LaNiGa2 (Cmmm), (101) surface, no spin by r2SCAN -> E_vac − EF 3.45 eV
KNb4O6 (P4/mmm), (001)-oriented surface by r2SCAN -> E_vac − EF 2.05 eV
LiAg4Sb (Cmmm), (041)-oriented surface by r2SCAN -> E_vac − EF 4.13 eV
delta-Ni2Al3, (0001)-oriented surface, non-spin-polarized by r2SCAN -> E_vac − EF 4.39 eV